Calculated properties

Crystal & Space group & Method & ΔH$_{f}$ [eV atom⁻¹] \\
\hline
C$_{6}$H$_{26}$N$_{4}$O$_{10}$S$_{2}$ & P$\bar{1}$, no. 2 & r2SCAN+rVV10 & -0.67 \\
YHgTe2 & P-1 & r2SCAN+rVV10 & -1.06 \\
Ag$_{2}$SbO$_{4}$ & P4$_{1}$22, no. 91 & r2SCAN & -0.79 \\
NbPd$_{14}$Sb & P4/mmm, no. 123 & r2SCAN & -0.24 \\
Ba$_{2}$CaCuGa$_{2}$F$_{14}$ & C2/c, no. 15 & r2SCAN+U & -3.42 \\
C$_{12}$H$_{8}$CdN$_{2}$O$_{3}$S$_{2}$ & P$\bar{1}$, no. 2 & r2SCAN+rVV10 & -0.24 \\
Fr$_{2}$YbAgCl$_{6}$ & Fm$\bar{3}$m, no. 225 & r2SCAN+rVV10 & -2.11 \\
Fe$_{3}$Co & Pmma, no. 51 & r2SCAN & -0.10 \\
CsAcMgS$_{3}$ & P2$_{1}$/m, no. 11 & r2SCAN+rVV10 & -1.95 \\
Tm$_{2}$CdGe$_{2}$ & P4/mbm, no. 127 & r2SCAN & -0.78 \\
LaZn$_{6}$Ga$_{2}$ & P4/mmm, no. 123 & r2SCAN & -0.29 \\
Hf$_{4}$Cr$_{4}$Si$_{7}$ & I4/mmm, no. 139 & r2SCAN & -0.56 \\
K$_{4}$Pa$_{3}$Si$_{4}$O$_{17}$ & C2/m, no. 12 & r2SCAN & -3.15 \\
Ba$_{2}$Ag$_{3}$In$_{4}$Ga & P$\bar{4}$m2, no. 115 & r2SCAN & -0.39 \\
Ca$_{2}$LaBiO$_{6}$ & R$\bar{3}$, no. 148 & r2SCAN & -2.58 \\
Tl$_{2}$HgF$_{8}$ & C2/m, no. 12 & r2SCAN & -1.86 \\